First-principles data

[DFT (r2SCAN)] V4Mn3Ir in Pmmm: elastic constant C11 = 247 GPa, elastic constant C12 = 78.9 GPa, elastic constant C13 = 61.9 GPa, elastic constant C22 = 265 GPa, elastic constant C23 = 46.1 GPa, elastic constant C33 = 250 GPa
[r²SCAN+rVV10] monoclinic NbSe3 in P2_1/m: elastic constant C46 = 0.1 GPa